Calculated properties

With WC, we obtain for a (001) film of In (about 12 Å thick, with Ag for the outermost In) a work function φ of 4.18 eV. Calculations on the wurtzite indium nitride (11-20) surface (film thickness 3.5 Å) with PET-OMAD-S (machine-learned potential) yield a surface formation energy of 1.22 J/m^2. With LAK, we obtain for the HfSnO$_{4}$ (110) surface (I4$_{1}$md) (film thickness 9.6 Å) a calculated smallest direct gap of 3.112 eV. With PBE, we obtain for a neutral O self-interstitial in rutile tin dioxide (P4$_{2}$/mnm) (supercell of 24 atoms) a maximum host-atom displacement of 0.730 Å. With r2SCAN, we obtain for a neutral Mn-site vacancy in layered Li$_{2}$MnO$_{3}$ (C2/m) (supercell of 36 atoms) (remark: doubtful: the moment doesn't fit the electron count, so bands are partly filled on this k-mesh) a net spin magnetization integrated over the cell of 0.793 μ_B and a largest local spin magnetic moment μ$_{spin}$ of 2.420 μ_B. With PET-OMAD-S (machine-learned potential), we obtain for Sc$_{6}$AlGa$_{3}$N$_{10}$ (Amm2) an E$_{form}$ of -1.37 eV per atom. Calculations on a neutral Se-site vacancy (site 2 of 3) in Zn$_{4}$TeSe$_{3}$ (R3m) (32 atoms per supercell, pure elements as reference) with r2SCAN (remark: doubtful: it includes the strain energy of another functional's geometry) yield a formation energy of 3.85 eV. Calculations on WMo (Cmmm) with MACE-MPA-0 (machine-learned potential) yield an E$_{form}$ of 0.00 eV per atom. With PBE+D3(BJ), we obtain for a two-dimensional (2D) nanosheet of 1T-hafnium disulfide (1 layer thick) an energy of cleavage of 0.40 J/m^2. Calculations on a neutral Ta-site vacancy in TaNbP$_{2}$ (Imm2) (36 atoms per supercell, pure elements as reference) with PBEsol (remark: doubtful) yield a formation energy of 4.65 eV. Calculations on the tetragonal scheelite bismuth vanadate (001) surface (I4$_{1}$/a) (film thickness 8.8 Å) with PET-MAD-S 1.6 (machine-learned potential) yield a surface formation energy of 0.48 J/m^2. With HSE06@PBE, we obtain for the (010) surface of InAl2P2As (Imm2) (12.0 Å film) an ionization energy of 5.62 eV.